DFT results

With optPBE-vdW, we obtain for SnZn4S3Se2 (space group Imm2) a volume of 24.2 Å³/atom. With EAM (force field), we obtain for TiPdNi4 (space group F-43m) (+2.4% uniaxial strain along [001]) a volume of 12.8 Å³/atom.